First-principles data

When a (40-1) slab of Mo3Sb2Te3 (space group #12) is calculated with r2SCAN+rVV10, the surface energy per unit area is 0.27 J m-2.